Simulation summary

Pb4S3Se in R-3m, rhombohedral (ε_[0001] = -2.4%, uniaxial) was studied in PBE0, where its computed minimum vertical band gap equals 1.418 eV. GeSi3O8 in C2, monoclinic (+1% biaxial strain parallel to (001)) was studied in HSE06@PBE, where its computed minimum vertical band gap equals 6.526 eV. Within rSCAN, GeHfO4 in Cmmm is found to have a computed minimum vertical band gap of 2.170 eV. GeSi3 in Cm, monoclinic was studied in GLLB-SC, where its computed minimum vertical band gap equals 1.085 eV. GaAlBN3 in P3m1, trigonal was studied in r2SCAN+rVV10, where its computed minimum vertical band gap equals 1.810 eV. An isolated sheet of AlN (aluminum nitride) (+1.6% uniaxial strain along the shortest lattice vector, other dimensions fixed) was studied in PBE, where its computed minimum vertical band gap equals 3.502 eV. Within HSEsol, TiSiC2 in P3m1, trigonal (lattice fixed to that of HfSiC2) is found to have a computed minimum vertical band gap of 1.581 eV. Cu2GaAlO4 in P-3m1, trigonal (+2.4% equibiaxial strain in (0001), other strain components zero) was studied in PW91, where its computed minimum vertical band gap equals 1.944 eV. monoclinic indium vanadate in C2/m, monoclinic was studied in PBE0, where its computed minimum vertical band gap equals 5.362 eV. Ba2PbHf3O9 in P4/mmm, tetragonal was studied in PBE, where its computed minimum vertical band gap equals 3.430 eV. CuPt-ordered InGaP2 (uniaxial [0001] strain of +1.5%, laterally clamped) was studied in GLLB-SC, where its computed minimum vertical band gap equals 1.375 eV. As measured, unstrained Ga0.5In0.5P (CuPt-ordered, R3m) has a band gap of 1.85 eV (298 K, ordered alloy, smallest gap observed). Within PBE0@PBE, α-aluminium fluoride (at 6 GPa) is found to have a computed minimum vertical band gap of 11.46 eV. When AlF3 (R-3c) at ambient pressure is measured, the band gap is 11.0 eV (approximate value).